{"formula": "NH2/NH-terminated amorphous Si3N4 (4.3 NH2/nm², 4.3 NH/nm²)", "case": "reaction [CHO2]* + Mo(CO)6 → [CHO2]Mo(CO)5* + CO at a full inhibitor layer of HCOOH (bound by HCOOH + NH2* → CHO2* + NH3; 4.3 per nm²), 1.16 nm² surface unit cell, gas-phase pressure of 10 Pa", "xc": "transition-state theory on rev-vdW-DF2//r2SCAN+rVV10", "remark": "not checked against measurements; an unconfirmed saddle; its edge-sharing tetrahedra may be unusually reactive; one patch of a glass that a learned potential made; the slab has a lower form; with estimated vibrations", "activation energy for reaction out of the adsorbed state from the Arrhenius equation at 250 °C [eV]": 1.35, "lg(k/s⁻¹) for the reaction starting from the adsorbed state, 250 °C": 0.0, "log10 of the reverse rate constant in s⁻¹ at 250 °C": 7.9, "log10 of the probability of reaction per gas-surface collision at 250 °C": -13.1}
{"formula": "cubic AlP", "case": "Ti_i defect", "xc": "HSE", "remark": "a lower state may be missing; less sure for a partly filled d or f shell; a charge may not be stable; this method missed its lab check", "(2+/3+) thermodynamic transition level above the valence band edge [eV]": 0.16, "(2+/3+) thermodynamic transition level below the conduction band edge [eV]": 2.12}
{"formula": "monoclinic HfO2 of space group P21/c doped with V at a 3.12% cation-site fraction and N at a 1.56% anion-site fraction", "case": "fully relaxed Hf31VO63N supercell, one special quasi-random structure", "xc": "r²SCAN", "remark": "not checked against measurements", "tr(ε∞)/3": 4.66}
{"formula": "methylated silica glass (SiCOH) with three Si atoms for every two methyl groups (simulation cell Si27C18O45H54)", "case": "one He atom, at one supercell's bottleneck, with a closest He–H contact of 2.18 Å and its centre 1.77 Å from the nearest atom of the empty host", "xc": "r2SCAN+rVV10", "remark": "not checked against measurements; the glass is a bond-switching model", "permeation activation energy EP (maximum along the most favorable pathway through the glass, measured from the free gas) [eV]": 0.08, "diffusion energy barrier ΔE_diff (top of the easiest pathway through the glass, with the lowest-energy site as zero) [eV]": 0.12, "zero-point contribution to the permeation barrier [eV]": 0.02}
{"formula": "P at the Σ9 (221)[1-10] symmetric tilt grain boundary in fcc Cu", "case": "substituting for Cu, 2.61 solute atoms per nm²", "xc": "r²SCAN", "minimum P-Cu distance [angstrom]": 2.29, "Bader charge of the P solute [e]": -0.59, "increase in normal expansion over the pure, solute-free grain boundary [angstrom]": -0.04}
{"formula": "SiH3CH2CHCH2 on (010)-oriented NiSi with a mixed Ni/Si terminating layer (crystal axes chosen so that b < a < c)", "xc": "rev-vdW-DF2", "remark": "this method missed its lab check", "ΔE_ads (negative for stable adsorption) [eV]": -2.68, "E_form (ref. CH4(g), SiH4(g), H2(g)) [eV]": 0.36}
{"formula": "pristine rhodium (111) substrate", "case": "Si atom (bonded to 3 N, and to 2 Rh of the surface) of intact adsorbed SiH(NMe2)3, surface coverage 1.01 nm⁻²", "xc": "r2SCAN ΔSCF on r2SCAN+rVV10 geometries", "remark": "its lab check passed, but had no case like this; partly dissociated, with a bond stretched by over 18%; at best metastable, as a reacted form is lower", "EB(Si 2p3/2) (EF = 0, calibrated to one experimental line) [eV]": 100.35}
{"formula": "low quartz (SiO2)", "case": "C_Si–Cu_i complex, charge +2, spin 1/2, about C1 symmetry, nucleus: O with 2 Si at 1.65 to 1.68 Å and 1 Cu at 2.14 Å, 2.14 Å from the atom with the most spin", "xc": "PBEsol on HSE06 geometries", "isotropic hyperfine interaction with the oxygen-17 nucleus [MHz]": -43.7, "oxygen-17 anisotropic hyperfine constant b, defined by A∥ = a + 2b [MHz]": -17.1, "¹⁷O CQ [MHz]": 4.78, "spin density integrated over the atom's Voronoi cell [electrons]": 0.099}